Simulation summary

In8Sr3 [Immm]
functional: r2SCAN
ε_2^inter(3 eV): 14
ε_2^inter(5 eV): 4.3

Bi3P [R3m]
functional: r2SCAN+rVV10
ε_2^inter(3 eV): 13
ε_2^inter(5 eV): 4.0

ordered BaAu2Ge1.5Si0.5 [P-4m2]
functional: r2SCAN
ε_2^inter(3 eV): 11
ε_2^inter(5 eV): 6.5

Ga3Rh2Ba [Cmcm]
functional: r2SCAN
ε_2^inter(0.5 eV): 57
ε_2^inter(0.75 eV): 58
ε_2^inter(1 eV): 39
ε_2^inter(1.25 eV): 26
ε_2^inter(1.5 eV): 21
ε_2^inter(2 eV): 14